Computed values

r²SCAN on HSE06 geometries gives S on O's site next to Sn on Hf's site in monoclinic HfO2 (P21/c) (charge -1, spin 1/2, on the O site with 3 Hf at a mean 2.08 Å, about C1 symmetry, nucleus: O with 2 Hf at 2.01 to 2.09 Å and 1 Sn at 2.04 Å, 2.04 Å from the atom with the most spin) (remark: this charge is never the stable one; in a test radical the isotropic part was over 25% off the all-electron value) an a_iso(¹⁷O) of -40.9 MHz and a uniaxial hyperfine constant b of the oxygen-17 nucleus (A∥ = a + 2b) of -5.95 MHz.